We ran DFT-PBEsol on Ag substituting for Pt in PdPtSi2 (space group P21/m) (25% Ag) and found that its density of states N(E) averaged over approximately E$_F$ ± 0.4 eV is 0.290 states/eV per atom.
When a neutral vacant Se site (next to 3 W) in a sheet of NbW$_2$S$_3$Se$_3$ (supercell of 27 atoms) is calculated with optB88-vdW, the density of states N(E) averaged over approximately E$_F$ ± 0.4 eV is 0.353 states/eV per atom.
We ran DFT-PBEsol on a neutral Ta vacancy in TiTaC (space group Imma) (24-atom cell) and found that its density of states N(E) averaged over approximately E$_F$ ± 0.4 eV is 0.575 states/eV per atom.
When ThSbTe (space group P4/nmm, No. 129) is calculated with r2SCAN+D3(BJ)-ATM, the density of states N(E) averaged over approximately E$_F$ ± 0.4 eV is 0.427 states/eV per atom.